DFT results

polar-oriented GaN with Si3N4 overlayers, Si atom (bonded to 4 N at 1.77 to 1.91 Å; 3.5 Å from the defect's centre; 1.4 Å into the amorphous Si3N4 from the interface at the N face (000-1) of GaN) at interstitial H (charge +1; 0.2 Å into the amorphous Si3N4 from the interface at the N face (000-1) of GaN) in a stack by r²SCAN ΔSCF on HSE06 geometries (remark: atoms' shifts narrowly missed their lab check; one small model of the interface; the frozen core made Si's shifts 12% too large in test molecules) -> core-level Si 2p binding-energy shift (relative to the mean line inside the amorphous Si3N4 without the defect) 1.11 eV